{"formula": "Si0.5Ge0.5(100)-(2×1), with one H on each dimer atom", "case": "etch step (*Si)2(*SiH)GeH + H2O(g) → (*Si)(*SiH)GeH(OH) + *SiH (H2O breaking the Ge-Si back bond), at a site where one Ge atom starts bonded to H at 1.54, Si at 2.40, Si at 2.41, Si at 2.44 Å, 1.22 nm² cell", "xc": "transition-state theory on r²SCAN+rVV10", "remark": "this method missed its lab check on barriers; one random arrangement of the alloy", "log10 of the rate of crossing the barrier in s⁻¹ (from the gas at 1 Torr, per free site, 25 °C)": -23.9, "log10 of the rate of crossing the barrier in s⁻¹ (from the gas at 1 Torr, per free site, 250 °C)": -12.6, "log10 of the rate of crossing the barrier in s⁻¹ (from the gas at 1 Torr, per free site, 600 °C)": -6.5, "log10 of the rate constant of crossing the barrier in s⁻¹ (from the adsorbed state, 25 °C)": -18.0, "log10 of the rate constant of crossing the barrier in s⁻¹ (from the adsorbed state, 250 °C)": -5.5}